Compound; System; Method; Remark; Result
gas-phase dissociative electron attachment e⁻ + AsH2(OEt) → AsH2⁻ + OEt; -; B2GP-PLYP-D3(BJ)//ωB97X-D3(BJ); "not checked against measurements; a structure keeps a stray imaginary mode"; thermodynamic threshold energy at 0 K 1.72 eV
gas-phase unimolecular decomposition of the Hf(SiH3)Cl3 cation to Hf(SiH3)Cl2 + Cl⁺; -; ωB97M-V//ωB97X-D3(BJ); not checked against measurements; D(0 K) 9.37 eV
the reaction SiFI2* → SiFI* + I* on Ru/Si-terminated CsCl-type RuSi(110); -; RPBE//rev-vdW-DF2; -; energy barrier for the surface reaction from the adsorbed initial state 0.36 eV
diamond (carbon); C self-interstitial, charge -1, spin 1/2, about C2v symmetry, nucleus: C with 4 C at 1.52 to 1.55 Å, 2.45 Å from the atom with the most spin, mean of 2 alike; HSE06; -; "¹³C hyperfine tensor eigenvalue with the smallest absolute value 14.5 MHz; A(¹³C) principal value (second largest in magnitude) 14.5 MHz; largest-magnitude principal value of the ¹³C hyperfine tensor 18.2 MHz; part of the ¹³C hyperfine constant a_iso due to core-electron spin polarization 0.29 MHz"